Calculations on the gas-phase reaction Ru(MeCp)(dmpd) + H2 → Ru(dmpd)H + MeCpH (dmpd: 2,4-dimethylpentadienyl) with CCSD(T)//PBE0-D3(BJ) (remark: not checked against measurements; the saddle lies below the separated products; oxidative addition wasn't searched) yield a ΔH‡ (298 K), one step, relative to separated reactants of 190.8 kJ mol⁻¹.
With r²SCAN-D4//PBE0-D3(BJ), we obtain for the gas-phase reaction In(NEtMe)3 → In(NHMe)(NEtMe)2 + C2H4 (remark: not checked against measurements) an enthalpy of activation at 298 K (one step) of 235.2 kJ mol⁻¹.
With CCSD(T)//ωB97X-D3(BJ), we obtain for the gas-phase abstraction BCl3 + CH3 → BCl2 + CH3Cl (remark: the same calculation in ωB97M-V missed its lab check on activation energies) a Δ‡H at 298 K (doublet PES, referenced to separated reactants) of 150.8 kJ mol⁻¹.
Calculations on the gas-phase abstraction Ni(tmeda)Cl2 + CH3 → Ni(CH3N(CH3)CH2CHN(CH3)CH3)Cl2 + CH4 (tmeda: tetramethylethylenediamine) with ωB97M-V//ωB97X-D3(BJ) (remark: this method missed its lab check on activation energies; spin-contaminated) yield a Δ‡H at 298 K (doublet PES, referenced to separated reactants) of 42.7 kJ mol⁻¹.
Calculations on the gas-phase reaction ZnH(NEt2) → Zn + HNEt2 with r²SCAN-D4//PBE0-D3(BJ) (remark: not checked against measurements) yield an enthalpy of activation at 298 K (one step) of 233.2 kJ mol⁻¹.
Calculations on the gas-phase conversion of NbCl5 to Nb(OOH)Cl4 via protonolysis by H2O2 with release of HCl with PBE0-D3(BJ)//ωB97X-D3(BJ) (remark: the same calculation in ωB97M-V missed its lab check on activation energies) yield an activation enthalpy ΔH‡ at 298 K for the singlet pathway from isolated reactants of 11.6 kJ mol⁻¹.
With ωB97M-V//ωB97X-D3(BJ), we obtain for the abstraction reaction TiF4 + SiH3 → TiF3 + SiH3F in the gas phase (remark: this method missed its lab check on activation energies) a Δ‡H at 298 K (doublet PES, referenced to separated reactants) of 23.4 kJ mol⁻¹.
Calculations on the gas-phase ligand exchange WCl6 + AlI3 → WCl5I + AlClI2 with ωB97M-V//ωB97X-D3(BJ) (remark: not checked against measurements) yield an activation enthalpy ΔH‡ at 298 K for the singlet pathway from isolated reactants of 11.1 kJ mol⁻¹.
Calculations on the gas-phase reaction Rh(Me-amd)3 + H2 → RhH(Me-amd)2 + HMe-amd (Me-amd: N,N'-dimethylacetamidinato) with ωB97M(2)//PBE0-D3(BJ) (remark: not checked against measurements; oxidative addition wasn't searched) yield a ΔH‡ (298 K), one step, relative to separated reactants of 93.3 kJ mol⁻¹.
With ωB97M(2)//PBE0-D3(BJ), we obtain for the gas-phase reaction Ge(NEtMe)4 + NH3 → Ge(NH2)(NEtMe)3 + HNEtMe (remark: not checked against measurements; the barrier from the reactants' complex may be much higher) a ΔH‡ (298 K), one step, relative to separated reactants of 134.5 kJ mol⁻¹.
Calculations on the gas-phase reaction Fe(Me-amd)3 + H2O → Fe(OH)(Me-amd)2 + HMe-amd (Me-amd: N,N'-dimethylacetamidinato) with r²SCAN-D4//PBE0-D3(BJ) (remark: not checked against measurements; the saddle lies below the separated products; a ground state's spin is unsure; the barrier from the reactants' complex may be much higher) yield a ΔH‡ (298 K), one step, relative to separated reactants of -2.7 kJ mol⁻¹.
With PBE0-D3(BJ), we obtain for the gas-phase reaction ZnH(OtBu) → Zn + tBuOH (remark: not checked against measurements) an enthalpy of activation at 298 K (one step) of 255.2 kJ mol⁻¹ and an entropy of activation at 298 K and 1 bar (one step) of 17 J/(mol K).
Calculations on the gas-phase reaction Y(MeCp)3 + NH3 → Y(MeCp)2(NH2) + MeCpH with PBE0-D3(BJ) (remark: not checked against measurements; the saddle lies below the separated products; the barrier from the reactants' complex may be much higher) yield a ΔH‡ (298 K), one step, relative to separated reactants of 48.1 kJ mol⁻¹ and an Eyring activation entropy of one step at 298 K and 1 bar, with separated reactants as reference of -140 J/(mol K).
With ωB97M-V//PBE0-D3(BJ), we obtain for the gas-phase reaction Zr(NEt2)4 + NH3 → Zr(NH2)(NEt2)3 + HNEt2 (remark: not checked against measurements; the barrier from the reactants' complex may be much higher) a ΔH‡ (298 K), one step, relative to separated reactants of 18.0 kJ mol⁻¹, a single-step Gibbs energy of the transition state relative to separated reactants at 298 K and 1 bar of 71 kJ mol⁻¹, a single-step Gibbs energy of the transition state relative to separated reactants at 500 K and 1 bar of 106 kJ mol⁻¹ and a single-step Gibbs energy of the transition state relative to separated reactants at 700 K and 1 bar of 139 kJ mol⁻¹.
Calculations on gas-phase silyl group transfer between In(CH3)3 and SiH2Cl2 producing In(SiHCl2)(CH3)2 and CH4 with PW6B95-D3(BJ)//ωB97X-D3(BJ) (remark: not checked against measurements) yield an activation enthalpy ΔH‡ at 298 K for the singlet pathway from isolated reactants of 133.7 kJ mol⁻¹.
With r²SCAN-D4//ωB97X-D3(BJ), we obtain for the gas-phase reaction HfI4 + SiH(OSiH3)3 → Hf(Si(OSiH3)3)I3 + HI (second reactant: a molecular model of a hydride; surface modeled: silica) (remark: not checked against measurements; the saddle lies below the separated products; another of the model's groups binds in the highest saddle, which may lie too low) an activation enthalpy ΔH‡ at 298 K for the singlet pathway from isolated reactants of 187.6 kJ mol⁻¹.
With CCSD(T)//ωB97X-D3(BJ), we obtain for the gas-phase addition of H2 to MoOCl4 to form MoH(OH)Cl4 (remark: not checked against measurements; its basis overbinds saddles with such heavy atoms, so the barrier is probably too low) an activation enthalpy ΔH‡ at 298 K for the singlet pathway from isolated reactants of 213.8 kJ mol⁻¹.
With ωB97M-V//PBE0-D3(BJ), we obtain for the gas-phase reaction HfCp2Me2 + NH3 → HfCp2Me(NH2) + CH4 (remark: not checked against measurements; the barrier from the reactants' complex may be much higher) a ΔH‡ (298 K), one step, relative to separated reactants of 81.1 kJ mol⁻¹, a single-step Gibbs energy of the transition state relative to separated reactants at 298 K and 1 bar of 129 kJ mol⁻¹, a single-step Gibbs energy of the transition state relative to separated reactants at 500 K and 1 bar of 161 kJ mol⁻¹ and a single-step Gibbs energy of the transition state relative to separated reactants at 700 K and 1 bar of 193 kJ mol⁻¹.
Calculations on the gas-phase conversion of SiBr4 to SiBr3OCHO via protonolysis by HCOOH with release of HBr with r²SCAN-D4//ωB97X-D3(BJ) (remark: the same calculation in ωB97M-V missed its lab check on activation energies; part of the path wasn't followed, so the barrier may be higher) yield an activation enthalpy ΔH‡ at 298 K for the singlet pathway from isolated reactants of 61.3 kJ mol⁻¹.
With ωB97M-V//PBE0-D3(BJ), we obtain for the gas-phase reaction Si(OMe)4 + HF → SiF(OMe)3 + MeOH (remark: not checked against measurements; the barrier from the reactants' complex may be much higher) a ΔH‡ (298 K), one step, relative to separated reactants of 50.4 kJ mol⁻¹, a single-step Gibbs energy of the transition state relative to separated reactants at 298 K and 1 bar of 96 kJ mol⁻¹, a single-step Gibbs energy of the transition state relative to separated reactants at 500 K and 1 bar of 125 kJ mol⁻¹ and a single-step Gibbs energy of the transition state relative to separated reactants at 700 K and 1 bar of 155 kJ mol⁻¹.
Calculations on the gas-phase reaction Al(dmap)(CH3)2 → Al(CH3N(CH2)CH2CH(CH3)O)(CH3) + CH4 (dmap: 1-dimethylamino-2-propoxide) with CCSD(T)//PBE0-D3(BJ) (remark: the same calculation in ωB97M-V missed its lab check on main-group barriers) yield an activation enthalpy at 298 K (one step) of 249.4 kJ mol⁻¹.
Calculations on the gas-phase reaction WOCl4 + H2 → W(O)HCl3 + HCl with r²SCAN-D4//PBE0-D3(BJ) (remark: not checked against measurements) yield a ΔH‡ (298 K), one step, relative to separated reactants of 147.5 kJ mol⁻¹.
With r²SCAN-D4//PBE0-D3(BJ), we obtain for the gas-phase reaction SiCl3(NEtMe) → SiCl3(NHMe) + C2H4 (remark: not checked against measurements) an enthalpy of activation at 298 K (one step) of 278.6 kJ mol⁻¹.
Calculations on the gas-phase reaction GeCl3(NHEt) → GeCl3(NH2) + C2H4 with CCSD(T)//PBE0-D3(BJ) (remark: not checked against measurements) yield an enthalpy of activation at 298 K (one step) of 301.2 kJ mol⁻¹.
With PBE0-D3(BJ), we obtain for the gas-phase reaction Ir(MeCp)(C2H4)2 + NH3 → Ir(NH2)(C2H4)2 + MeCpH (remark: not checked against measurements; the saddle lies below the separated products; the barrier from the reactants' complex may be much higher) a ΔH‡ (298 K), one step, relative to separated reactants of 147.8 kJ mol⁻¹ and an Eyring activation entropy of one step at 298 K and 1 bar, with separated reactants as reference of -168 J/(mol K).
With ωB97M-V//PBE0-D3(BJ), we obtain for the gas-phase reaction Pb(NMe2)4 → PbH(NMe2)3 + MeN=CH2 (remark: not checked against measurements; spin-contaminated) an enthalpy of activation at 298 K (one step) of 161.8 kJ mol⁻¹, a Gibbs free energy of activation at 298 K and 1 bar (one step) of 152 kJ mol⁻¹, a Gibbs free energy of activation at 500 K and 1 bar (one step) of 145 kJ mol⁻¹ and a Gibbs free energy of activation at 700 K and 1 bar (one step) of 139 kJ mol⁻¹.
Calculations on the gas-phase conversion of ZrF4 to Zr(CH3O)F3 via protonolysis by CH3OH with release of HF with ωB97M-V//ωB97X-D3(BJ) (remark: this method missed its lab check on activation energies; the saddle lies below the separated products) yield an activation enthalpy ΔH‡ at 298 K for the singlet pathway from isolated reactants of -6.1 kJ mol⁻¹.
With optB88-vdW//PBE0-D3(BJ), we obtain for the gas-phase reaction Rh(EtCp)(chd) → Rh(cyclo[CH2CHCHCHCHCH]) + EtCpH (EtCpH: 1-ethylcyclopentadiene, chd: 1,3-cyclohexadiene) (remark: the same calculation in ωB97M-V missed its lab check on main-group barriers; the saddle lies below the separated products) an activation enthalpy at 298 K (one step) of 240.1 kJ mol⁻¹.
With PW6B95-D3(BJ)//ωB97X-D3(BJ), we obtain for the gas-phase abstraction Ru(EtCp)(dmpd) + CH3 → Ru(CH3C(CH2)CHC(CH2)CH2)(EtCp) + CH4 (dmpd: 2,4-dimethylpentadienyl) (remark: the same calculation in ωB97M-V missed its lab check on activation energies) a Δ‡H at 298 K (doublet PES, referenced to separated reactants) of 31.5 kJ mol⁻¹.
Calculations on the gas-phase conversion of ScBr3 to Sc(HCOO)Br2 via protonolysis by HCOOH with release of HBr with ωB97M-V//ωB97X-D3(BJ) (remark: this method missed its lab check on activation energies; the saddle lies below the separated products) yield an activation enthalpy ΔH‡ at 298 K for the singlet pathway from isolated reactants of -63.0 kJ mol⁻¹.
Calculations on the gas-phase conversion of TaF5 to Ta(OOH)F4 via protonolysis by H2O2 with release of HF with CCSD(T)//ωB97X-D3(BJ) (remark: the same calculation in ωB97M-V missed its lab check on activation energies; its basis overbinds saddles with such heavy atoms, so the barrier is probably too low) yield an activation enthalpy ΔH‡ at 298 K for the singlet pathway from isolated reactants of 10.4 kJ mol⁻¹.
With RPBE//PBE0-D3(BJ), we obtain for the gas-phase reaction Al(iPr-amd)Cl2 → Al(CH3)Cl2 + CH3CH(CH3)NCNCH(CH3)CH3 (iPr-amd: N,N'-diisopropylacetamidinate) (remark: the same calculation in ωB97M-V missed its lab check on main-group barriers; a bond opens before this saddle, over an unknown barrier) an activation enthalpy at 298 K (one step) of 212.9 kJ mol⁻¹.